First-principles data

- monoclinic Mn3Cu2O8 (C2/m, #12), compare: mixture: LDA against the same mixture LDA decomposition energy (compound minus competing-phase mixture) 38 meV atom⁻¹
- cubic Be22Mo (Fd-3m, #227), compare: mixture: LDA against the same mixture LDA decomposition energy (compound minus competing-phase mixture) 27 meV atom⁻¹
- rhombohedral Nb2CaN2 (R-3m, #166), compare: mixture: LDA against the same mixture LDA decomposition energy (compound minus competing-phase mixture) 45 meV atom⁻¹
- Pt2C2O2Cl3 (Cm), compare: mixture: LDA against the same mixture LDA decomposition energy (compound minus competing-phase mixture) 150 meV atom⁻¹